Calculated properties

- tetragonal (P42/nmc) Hf0.5Zr0.5O2 with S on 3.12% of the anion sites, stress-free, one quasi-random Hf16Zr16O62S2 cell: r2SCAN+rVV10 (remark: the tetragonal cell is distorted, and is tetragonal only on average) density 8.112 g/cm³